DFT results

Task: estimate the transition-state theory with Eckart tunneling on ωB97M-V//ωB97X-D3(BJ) result for the gas-phase ligand exchange TaCl5 + Ga(CH3)3 → Ta(CH3)Cl4 + Ga(CH3)2Cl (remark: not checked against measurements; overstated, as the saddle lies below the reactants).
Answer: common logarithm of the high-pressure limiting rate coefficient in cm³ molecule⁻¹ s⁻¹ at 100 °C -12.2, common logarithm of the high-pressure limiting rate coefficient in cm³ molecule⁻¹ s⁻¹ at 200 °C -12.7, common logarithm of the high-pressure limiting rate coefficient in cm³ molecule⁻¹ s⁻¹ at 300 °C -13.0 and common logarithm of the high-pressure limiting rate coefficient in cm³ molecule⁻¹ s⁻¹ at 400 °C -13.2

Task: estimate the transition-state theory with Eckart tunneling on PBE0-D3(BJ)//ωB97X-D3(BJ) result for the gas-phase abstraction Ta((CH3)3CN)(N(CH3)2)3 + CH3 → Ta(CH3C(CH2)(CH3)N)(N(CH3)2)3 + CH4 (remark: not checked against measurements).
Answer: common logarithm of the high-pressure limiting rate coefficient in cm³ molecule⁻¹ s⁻¹ at 100 °C -17.6, common logarithm of the high-pressure limiting rate coefficient in cm³ molecule⁻¹ s⁻¹ at 200 °C -16.7, common logarithm of the high-pressure limiting rate coefficient in cm³ molecule⁻¹ s⁻¹ at 300 °C -16.1 and common logarithm of the high-pressure limiting rate coefficient in cm³ molecule⁻¹ s⁻¹ at 400 °C -15.6